Computed values

We ran r2SCAN+rVV10 on a freestanding (001)-oriented monoclinic ZrO2 (P21/c) thin film with a thickness of 6 cation layers (H2O adsorbed on both faces, 3 per 27 Å² on each) (remark: not checked against measurements; some molecules are loosely bound and turn easily; sensitive to the arrangement of H) and found that its magnitude of the vacuum potential step across the slab is 0.96 eV and its IP − IP_bare (each from the bulk valence band edge and averaged over both faces) is -1.01 eV.